graftonite Fe₃(PO₄)₂ | HSE06, on the structure from r²SCAN+U, of the electrons alone, at long wavelengths | Δn 0.015 | index of refraction 1.747; vs measured: Fe3(PO4)2 (sarcopside, P21/c): refractive index 1.728 (at 589 nm, middle principal value, natural mineral)
Sn₆SiO₈ (space group F4̄3m) | DFT-r2SCAN | net magnetic moment μ 0.0 μB per atom
Li₅AgIn₄Al₂Te₁₂ (space group C2) | DFT-HSE06 | theoretical Eg 2.3 eV
zeta-Ti₄N₃ | DFT-r2SCAN | net magnetic moment μ 0.0 μB per atom
ScRh3Ga2 (space group Cmmm), (100) surface | DFT-r2SCAN | surface energy σ 1.8 J m-2
perovskite SrRhO₃(100) slab (space group Pnma) | DFT-r2SCAN | surface energy σ 1.2 J m-2
Ba₃C₆F₅ (space group P3m1) | DFT-r2SCAN | plasma energy (minimum over polarisation directions) 0.03 eV | median-to-maximum ratio of the plasma frequencies along the three principal axes 1 | solar absorptance αs (flat surface) 58 % | visible light transmittance of a film 10 nm thick 99 % | localized surface plasmon resonance quality factor −ε1/ε2 at 633 nm 0.84 | reflectivity at 633 nm 54 %
Ba₁₆InGa₇Nb₈O₄₈ (space group Fm3̄m) | DFT-r2SCAN | density 6.75 g/cm³ | decomposition energy (negative if stable) 3 meV/atom | atomisation energy per atom 5.97 eV atom⁻¹
LiGeS₂ (space group R3̄m) | r²SCAN+rVV10 | density 3.56 g/cm³ | decomposition energy (negative if stable) 128 meV/atom | atomisation energy per atom 3.68 eV atom⁻¹ | electronic density of states at the Fermi level N(EF) 0.29 per eV per atom
SrThAsP (space group F4̄3m) | a fit to the RPA's screening (on r²SCAN's bands) | range-separation parameter of the model dielectric function 1.24 Å⁻¹
YGaAl (space group P63/mmc) | DFT-PBEsol | compression modulus 79 GPa
ZnSiS₃ (space group C222₁), temperature: 300, mass of: Zn, mass: 9.0 | Boltzmann equation in r²SCAN+rVV10, with Zn's mass set to 9 | relative coherence contribution to the lattice thermal conductivity at 300 K (BTE, r2SCAN, one element's mass changed) 0.67 % | four-phonon contribution to the total scattering rate of heat-carrying phonons at 300 K with one element's mass modified (BTE, r2SCAN) 6.4 % | phonon mean free path at 50% cumulative lattice thermal conductivity at 300 K (BTE, r2SCAN, one element's mass changed) 101.9 nm | r2SCAN phonon thermal conductivity in the a direction at 300 K from Boltzmann transport theory with one element's mass artificially altered 18.16 W/m·K | b-direction κph at 300 K from the Peierls–Boltzmann equation at the r²SCAN level, with one element assigned a different atomic mass 9.62 W/m·K | κL along c at 300 K (r2SCAN BTE, mass of one atomic species changed) 18.92 W/m·K
ScAlCO (space group R3̄m), temperature: 300, bands: hse06, carriers: holes, doping: 19 | strained cells' levels (r²SCAN, without spin-orbit coupling) | deformation potential E_def of the valence band 4.9 eV
C15 LaMg₂ (space group Fd3̄m) | linear response in r²SCAN | λep (r2SCAN) 0.55
MoO₂F (space group P4/mmm) | r²SCAN+rVV10 | elastic shear modulus 92 GPa | Young's modulus (Y) 236 GPa
K₂AsP (space group P2₁2₁2₁) | r²SCAN+rVV10 | density 2.66 g/cm³ | decomposition energy (negative if stable) 8 meV/atom | atomisation energy per atom 2.68 eV atom⁻¹